r2SCAN run on amorphous In-Ga-Zn oxide (In:Ga:Zn = 1:1:2), O atom (neighbours Ga at 1.84 Å (which has 3 O), Ga at 1.92 Å (5 O), In at 2.21 Å (6 O); 2.84 Å from the defect) at an O vacancy (charge +1; the missing O was bonded to 1 Ga and 2 Zn; nearest metals Ga at 1.8 Å, Zn at 2.0 Å, Zn at 2.4 Å, Zn at 3.5 Å and Zn at 3.7 Å) (remark: a learned potential made the glass; this form is never the stable one in HSE06) finished: s-projected atomic spin population (PAW sphere) = 0.007 electrons, p component of the local spin magnetization in the PAW sphere = 0.062 electrons
r2SCAN run on a-InGaZnO4 (cooling rate 270 K/ps), O atom (neighbours Ga at 1.89 Å (which has 4 O), Zn at 1.95 Å (3 O), Zn at 2.08 Å (4 O), In at 2.20 Å (6 O); 2.5 Å from the defect) at interstitial H (charge 0; as H on metal; nearest metals Zn at 1.7 Å, Zn at 1.9 Å, In at 2.7 Å, Ga at 2.9 Å and Ga at 3.1 Å) (remark: a learned potential made the glass; the structure isn't a minimum in HSE06; this form is never the stable one in HSE06) finished: s-projected atomic spin population (PAW sphere) = 0.001 electrons, p component of the local spin magnetization in the PAW sphere = 0.051 electrons
HSE06 on r2SCAN geometries run on a-InGaZnO (In:Ga:Zn = 1:3:6), O atom (neighbours Ga at 1.90 Å (which has 3 O), Zn at 2.00 Å (4 O), Zn at 2.04 Å (5 O), Zn at 2.04 Å (4 O); 2.76 Å from the defect) at an O vacancy (charge +1; the missing O was bonded to 1 Ga and 3 Zn; nearest metals Ga at 1.6 Å, Zn at 2.0 Å, Zn at 2.0 Å, Zn at 2.6 Å and Zn at 3.5 Å) (remark: a learned potential made the glass; this form is never the stable one in HSE06) finished: s-projected atomic spin population (PAW sphere) = 0.005 electrons, p component of the local spin magnetization in the PAW sphere = 0.045 electrons
HSE06 on r2SCAN geometries run on a-InGaZnO (In:Ga:Zn = 1:3:2), O atom (neighbours Zn at 1.83 Å (which has 3 O), Ga at 1.85 Å (4 O), In at 2.30 Å (5 O); 2.68 Å from the defect) at an O vacancy (charge +1; the missing O was bonded to 2 In and 2 Zn; nearest metals In at 1.9 Å, In at 2.3 Å, Zn at 2.3 Å, Zn at 2.4 Å and Zn at 3.4 Å) (remark: a learned potential made the glass; this form is never the stable one in HSE06) finished: s-projected atomic spin population (PAW sphere) = 0.014 electrons, p component of the local spin magnetization in the PAW sphere = 0.033 electrons
r2SCAN run on amorphous In-Ga-Zn oxide (In:Ga:Zn = 2:1:3), In atom (neighbours O at 2.07, 2.09, 2.16 and 2.51 Å; nearest metal Ga at 2.96 Å; 2.2 Å from the defect) at an O vacancy holding one H (charge 0; as H on metal; the missing O was bonded to 2 In, 1 Ga and 1 Zn; nearest metals Zn at 2.1 Å, In at 2.2 Å, In at 2.2 Å, Ga at 2.2 Å and Zn at 3.4 Å) (remark: a learned potential made the glass; this form is never the stable one in HSE06) finished: s-projected atomic spin population (PAW sphere) = 0.045 electrons, p component of the local spin magnetization in the PAW sphere = 0.063 electrons, d-projected spin population within the atomic PAW sphere = 0.011 electrons
LAK on r2SCAN geometries run on amorphous In2O3, In atom (neighbours O at 2.04, 2.09 and 2.19 Å; nearest metal In at 3.19 Å; 2.46 Å from the defect) with the most spin in its sphere at an O vacancy holding one H (charge 0; as H on metal; the missing O was bonded to 3 In; nearest metals In at 2.1 Å, In at 2.5 Å, In at 2.5 Å, In at 3.3 Å and In at 3.6 Å) (remark: a learned potential made the glass; it may ionize in a larger cell; this form is never the stable one in HSE06) finished: s-projected atomic spin population (PAW sphere) = 0.175 electrons, p component of the local spin magnetization in the PAW sphere = 0.111 electrons, d-projected spin population within the atomic PAW sphere = -0.009 electrons
LAK on r2SCAN geometries run on amorphous Ga-Zn-O with Ga:Zn = 2:1, Ga atom (neighbours O at 1.81, 1.82, 1.84 and 1.87 Å; nearest metal Ga at 3.04 Å; 6.08 Å from the defect) at an O vacancy holding one H (charge 0; as H on metal; the missing O was bonded to 3 Ga; nearest metals Ga at 1.5 Å, Ga at 2.0 Å, Ga at 2.7 Å, Zn at 2.8 Å and Zn at 3.4 Å) (remark: a learned potential made the glass; this form is never the stable one in HSE06) finished: s-projected atomic spin population (PAW sphere) = 0.004 electrons, p component of the local spin magnetization in the PAW sphere = 0.003 electrons, d-projected spin population within the atomic PAW sphere = 0.001 electrons
LAK on r2SCAN geometries run on amorphous In-Ga-Zn oxide (In:Ga:Zn = 3:1:1), Ga atom (neighbours O at 1.80, 1.85 and 1.85 Å; nearest metal In at 3.02 Å; 1.98 Å from the defect) at an O vacancy (charge +1; the missing O was bonded to 3 In and 1 Ga; nearest metals In at 1.9 Å, Ga at 2.0 Å, In at 2.7 Å, In at 2.7 Å and In at 3.6 Å) (remark: a learned potential made the glass; this form is never the stable one in HSE06) finished: s-projected atomic spin population (PAW sphere) = 0.024 electrons, p component of the local spin magnetization in the PAW sphere = 0.045 electrons, d-projected spin population within the atomic PAW sphere = 0.014 electrons